First-principles data

* amorphous InGaZnO₄ cooled from the melt at 3 K/ps, O atom (bonded to 1 In and 3 Zn; 2.89 Å from the defect) at an O vacancy holding one H (charge -1; as H on metal; the missing O was bonded to 1 Ga and 3 Zn; nearest metals Zn at 2.0 Å, Ga at 2.0 Å, In at 2.1 Å, Zn at 2.8 Å and Ga at 2.9 Å): r2SCAN (remark: not checked against measurements; a learned potential made the glass; metals trap two of the electrons, and in HSE06 such forms are almost never as stable as charge +1; without the cell's charged background, about 0.2 eV higher per unit of positive charge; with the core hole its sign may differ) initial-state O 1s core-level binding energy shift relative to the O average in the defect-free film 0.15 eV, initial-state O 1s core-level binding energy shift relative to the same atom in the defect-free structure 0.12 eV
* elemental silicon (Si), substitutional Mn dopant, charge 0, spin 3/2, about C3v symmetry, nucleus: Si with 4 Si at 2.33 to 2.36 Å, 3.96 Å from the atom with the most spin, mean of 3 alike: PBEsol on HSE06 geometries (remark: may be spin-contaminated) Voronoi spin population of the atom 0.018 electrons
* clean Ir(111), Si atom (in C4H10NSi; bonded to N, and to 3 Ir of the surface) of reacted SiH3(NEt2) (split into C4H10NSi (on Ir) and 3 × H (on Ir)), 0.98 nm⁻² coverage: RPBE ΔSCF on r2SCAN+rVV10 geometries (remark: not checked against measurements; other products may be lower) core-level Si 2p3/2 binding-energy shift (relative to Si bonded to 3 H and N in gaseous SiH3(NEt2), after adding the adsorbate-free surface's work function) -1.36 eV
* a free-standing (110) film of 8 cation layers cut from polar orthorhombic (Pca21) ZrO2, polar axis c, with 3 × (O added as a peroxide) on each face per 37 Å² cell: one-shot HSE06 on r2SCAN+rVV10 orbitals and geometries (remark: not checked against measurements) surface formation energy (mean of both faces, relative to the crystal and free O2 at 0 K) 2.26 J/m2, energy with respect to the bulk monoclinic (P21/c) phase and isolated O₂ at 0 K 718.3 meV per cation, relative energy of the parent bulk polymorph, referenced to bulk monoclinic P21/c 62.4 meV per cation, energy of the peroxide-bearing film minus that of the bare film and the O₂ consumed, per added O 0.565 eV, change in ionization potential relative to the bare film (from the bulk VBM, averaged over both surfaces) 1.98 eV
* amorphous SiO2 with 4.1 OH per nm², etch step (*O)SiF3 + COF2(g) → *OCOF + SiF4(g) (COF2 breaking the last Si-O back bond; once the site has reacted with 2 HF), at the Si that starts bonded to F at 1.56, F at 1.57, F at 1.57 and O at 1.60 Å, whose 1.60 Å bond breaks, 1.45 nm² cell: RPBE//r2SCAN+rVV10 (remark: r2SCAN+rVV10 missed its lab check on barriers; one patch of a glass that a learned potential made; one site of one small amorphous model; the surface is metastable, as it has a lower form) activation barrier relative to the adsorbed reactants 1.97 eV, TS energy relative to isolated reactants 2.02 eV, E_a,rev (from adsorbed products) 2.22 eV, overall energy barrier (largest increase from any state to a subsequent one, including desorption) 2.02 eV
* interstitial H in amorphous In-Ga oxide (In:Ga = 1:2), mean over sites: HSE06 (remark: a learned potential made the glass; not checked against measurements) lowest single-hop oxygen-to-oxygen proton migration barrier, charge +1 0.76 eV
* 2H-tungsten(IV) selenide, Cl on the Se site paired with a Se vacancy, 2H polytype, at the measured lattice, charge -1, atom: Se with 3 W at 2.53 to 2.60 Å and 1 Cl at 3.20 Å, 3.2 Å from the defect: PBEsol ΔSCF on r2SCAN geometries (remark: such values missed their lab check, which had only other elements) Se 3d XPS chemical shift relative to the defect-free host -0.49 eV
* θ-copper dialuminide (I4/mcm), Ru on the Al site: PBEsol (remark: not checked against measurements) V_rel -6.2 Å3, rate of change of formation energy with (001) in-plane biaxial tensile strain -30 meV/%, slope of defect formation energy vs. axial tensile strain, uniaxial stress in the [100] direction -10 meV/%
* 4H-carborundum, P on the Si site paired with an O interstitial defect, lowest-energy configuration for each charge state: DD-r2SCAN (remark: not checked against measurements) lowest eigenvalue of the elastic dipole tensor in charge state +1, with the Fermi level at the VBM (positive for lattice expansion) 0.6 eV, P_2 (principal elastic dipole components ordered P_1 ≤ P_2 ≤ P_3, positive = expansive), q = +1, E_F = E_VBM 5.9 eV, highest principal component of the elastic dipole tensor, P_max (charge state +1, Fermi level at the valence band maximum, positive for expansion of the host) 24.7 eV
* α-aluminium oxide, Ag interstitial defect: DD-RSH-CAM (remark: a lower state may be missing; the guest may have taken a host atom's site; the carriers may be the host's own; a charge may not be stable; a further charge may be stable; this method missed its lab check) most positive stable charge state 4 e
* HfO₂(1̄11) (monoclinic, hydroxylated, 2.3 terminal OH nm⁻² + 2.3 bridging OH nm⁻²), surface Hf atom (bonded to 6 O, and to Ru of the adsorbate; 1.9 Å below the adsorbate-free surface's top heavy atom) beside the adsorbed product of the step O-H* + Ru(EtCp)2 → O-Ru(EtCp)* + EtCpH, 0.76 nm⁻² coverage: r2SCAN ΔSCF on r2SCAN+rVV10 geometries (remark: its lab check passed, but had no case like this; the product may have lower forms; less sure for a transition metal in a compound) ΔBE(Hf 4f7/2) vs. the substrate peak -0.35 eV, Hf 4f7/2 initial-state shift vs. the substrate line -0.24 eV, final-state contribution to the Hf 4f7/2 core-level shift relative to the substrate peak -0.11 eV
* adsorption system of Cl₂ on hydroxylated TiO₂(001) (anatase), 4.7 terminal OH nm^-2, molecular adsorbate, areal density 0.78 nm⁻²: RPBE-D3//r2SCAN+rVV10 (remark: not checked against measurements; the real surface's reconstruction is left out) adsorption energy, negative when adsorption is favourable -0.27 eV
* clean Co(0001), reaction MoOCl4 → MoOCl3* + Cl*, cell footprint 0.84 nm², gas pressure set to 10 Pa: transition-state theory on r2SCAN+rVV10 (remark: this method missed its lab check on sticking probabilities; a lower path may exist; its electronic state is in doubt; the adsorbed molecule has a nearly broken bond; with estimated vibrations) Arrhenius activation energy of the surface reaction starting from the adsorbed state at 250 °C 0.40 eV, log10 of the forward prefactor in s⁻¹ at 250 °C, with the adsorbed state as the initial state 12.5, decadic logarithm of the rate coefficient in s⁻¹ for reaction out of the adsorbed state at 250 °C 8.7, log10 of the forward rate per site in s⁻¹ at 250 °C, ignoring the reverse reaction 4.2
* dissociation of BBrI into BBr and I in the gas phase: CCSD(T)//ωB97X-D3(BJ) (remark: not checked against measurements) bond strength (BDE, 0 K) 1.81 eV
* O-vacancy defect in an a-Ga-Zn-O film composition of Ga:Zn = 5:1 (atomic): HSE06 (relaxed in HSE06) (remark: a learned potential made the glass; not checked against measurements; only 4 of 32 sites gave a value; in r2SCAN it would probably ionise first at some sites) standard deviation over sites of the lowest single-hop barrier (charge 0, the O about it rearrange, while its electrons stay on the same two metals) 0.59 eV
* gas-phase reaction SiMe3(NHSiMe3) + H2O → SiMe3(OH) + SiMe3(NH2): transition-state theory on ωB97M-V//PBE0-D3(BJ) (remark: not checked against measurements; the barrier from the reactants' complex may be much higher) log10 of the rate per molecule in s⁻¹ at a co-reactant partial pressure of 100 Pa and 200 °C -10.8, log10 of the rate per molecule in s⁻¹ at a co-reactant partial pressure of 100 Pa and 300 °C -8.6, log10 of the rate per molecule in s⁻¹ at a co-reactant partial pressure of 100 Pa and 400 °C -7.1
* In-Ga-Zn oxide (amorphous, 4:2:3 metal atomic ratio), Zn atom (neighbours O at 1.99, 2.00, 2.04 and 2.06 Å; nearest metal Zn at 3.05 Å; 3.54 Å from the defect) at interstitial H (charge +1; as a hydroxyl; nearest metals Zn at 2.5 Å, In at 2.6 Å, Ga at 2.6 Å, In at 3.3 Å and Ga at 3.4 Å): r2SCAN ΔSCF (remark: not checked against measurements; a learned potential made the glass; includes a lasting rearrangement of the glass; without the cell's charged background, about 0.2 eV higher per unit of positive charge) ΔBE(Zn 2p) relative to the Zn mean in the defect-free film 0.24 eV
* phosphosilicate glass with one P to eight Si (modelled as Si32P4O74), reaction P=O + H2O → P(OH)-OH of one molecule with one P=O bond, at one 1.45 Å bond picked for a low transition state and for a low product, with the attacked P bonded to 4 O, and the double bond's O to 1 P: PBE0-D3(BJ) on r2SCAN+rVV10 geometries (remark: not checked against measurements; the glass is a bond-switching model) encounter complex energy relative to the infinitely separated molecule and glass -0.24 eV
* gaseous CoCl(CO)2, name: dicarbonylchlorocobalt: ωB97M-V//ωB97X-D3(BJ) ΔE for cation relaxation from the neutral equilibrium structure -0.50 eV
* gas-phase dissociative ionization e⁻ + BCl2(StBu) → BCl2 + StBu⁺ (rearranged) + 2 e⁻: r2SCAN-D4//ωB97X-D3(BJ) (remark: not checked against measurements) 0 K thermochemical threshold energy 10.43 eV
* adlayer of TiCp on Si-terminated C49-TiSi2(021) (axes a < c < b), A = 1.36 nm²: optB88-vdW//rev-vdW-DF2 (remark: not checked against measurements; lies above a mixture of thinner and denser layers in rev-vdW-DF2) adsorbate formation energy averaged over the layer, 3.7 nm⁻², with chemical potentials set by Ti(s), CH₄(g) and H₂(g) 3.73 eV
* YNi₂B₂ (C2/c), r2SCAN-optimized geometry with lattice parameters b < c < a: PBEsol average Fermi velocity 3.65 ×10⁵ m/s
* aluminium arsenide (AlAs), Pd on the Al site: r2SCAN (remark: the spin is unsure) number of unpaired electrons in the -2 charge state 1, Pd site-projected magnetic moment inside the PAW augmentation sphere, defect charge -2 0.38 Bohr magnetons
* In-Ga-Zn oxide (amorphous, 5:1:6 metal atomic ratio), Zn atom (bonded to 4 O; 2.95 Å from the defect) at interstitial H (charge -1; as a hydroxyl; nearest metals Zn at 2.3 Å, Zn at 2.4 Å, Zn at 2.8 Å, Zn at 2.8 Å and In at 2.8 Å): r2SCAN (remark: such values missed their lab check; a learned potential made the glass; it may ionize in a larger cell; metals trap two of the electrons, and in HSE06 such forms are almost never as stable as charge +1; includes a lasting rearrangement of the glass) C_Q(⁶⁷Zn) 25.2 MHz, electric-field-gradient (EFG) asymmetry η 0.59
* amorphous In-Ga mixed oxide with a molar In-to-Ga ratio of 1:1, O atom (bonded to 3 In and 1 Ga; to 2 In and 1 Ga without the defect; 3.04 Å from the defect) at an O vacancy holding one H (charge +1; as H on metal; the missing O was bonded to 4 In; nearest metals In at 2.2 Å, In at 2.3 Å, In at 2.4 Å, In at 2.5 Å and In at 3.7 Å): HSE06 on r2SCAN geometries (remark: such values missed their lab check; a learned potential made the glass) ¹⁷O NMR quadrupolar coupling parameter C_Q -3.15 MHz
* one NH3 molecule on free-standing graphene with a ten-atom hole (two fused rings) whose 8 rim atoms each carry one H: transition-state theory on r2SCAN+rVV10 (remark: not checked against measurements; rough, by a factor of ten or more; no tunnelling) log10 k (through-sheet barrier-crossing rate k in s⁻¹ per opening, from gas at 1 bar, 25 °C) 3.4, log10 of the pre-exponential factor in s⁻¹ for permeation per pore from the gas at 1 bar and 25 °C 4.8, log10 k (through-sheet barrier-crossing rate k in s⁻¹ per opening, from gas at 1 bar, 400 °C) 4.9, log10 of the pre-exponential factor in s⁻¹ for permeation per pore from the gas at 1 bar and 400 °C 5.6
* β-Si3N4(0001) with 6.0 F and 6.0 NH per nm², recoil ejection of NH from the surface, kick along the outward normal to the group NH as a whole, which has 2 N-Si bonds to the surface and whose N lies 1.32 Å below the highest atom, 1.50 nm² cell at 0 K, one trajectory after a recoil of 12.06 eV: r2SCAN molecular dynamics potential energy change ΔV at 65.06 fs along the trajectory 9.88 eV, potential energy change ΔV at 84.9 fs along the trajectory 9.02 eV, potential energy change ΔV at 105.01 fs along the trajectory 8.37 eV
* clean W(110), O atom (bonded to 3 W of the surface; one of 3 alike) of reacted O3 (split into 3 × O (on W)), 0.88 nm⁻² coverage: PBEsol ΔSCF on r2SCAN+rVV10 geometries (remark: its lab check passed, but had no case like this; other products may be lower) oxygen 1s electron binding energy below the Fermi level after calibration against a single experimental peak 530.77 eV
* amorphous Ga-Zn oxide (Ga:Zn = 1:1), O atom (bonded to 1 Ga and 2 Zn; 3.42 Å from the defect) at an O vacancy holding one H (charge -1; as H on metal; the missing O was bonded to 2 Ga and 2 Zn; nearest metals Ga at 1.5 Å, Ga at 1.6 Å, Zn at 1.9 Å, Zn at 2.4 Å and Zn at 2.9 Å): HSE06 on r2SCAN geometries (remark: such values missed their lab check; a learned potential made the glass; metals trap two of the electrons, and in HSE06 such forms are almost never as stable as charge +1) ¹⁷O NMR quadrupolar coupling parameter C_Q -3.82 MHz
* Si-Sn bond breaking by F⁻(aq) in SiGeSn modeled as a SiF₃-SnH₃ cluster, extra explicit waters: 3, etchant: 1 M, mechanism: associative: ωB97M-V/C-PCM//B3LYP-D4 (remark: this method missed its lab check; no saddle was found, so a constrained structure stands in for it) Gibbs free energy of the first transition state (Si-F bond formation) relative to the separated reactants at 25 °C 29.6 kJ mol⁻¹
* an extra Ag atom in amorphous Ta40W35Si25, relaxed from the largest voids, mean over sites: r2SCAN (remark: this method missed its lab check; a learned potential made the glass; other atoms move most in some hops; the glass settled further at some sites; single hops understate the barrier to diffusion) min E_m (single hop) 1.36 eV, solution energy at the saddle point of the lowest-barrier hop, relative to bulk Ag 3.32 eV
* clean Mo(110), tetraisopropoxohafnium adsorbed, supercell area of 1.54 nm²: rev-vdW-DF2//r2SCAN+rVV10 (remark: this method missed its lab check on desorption) molecular E_ads, negative for exothermic adsorption -3.17 eV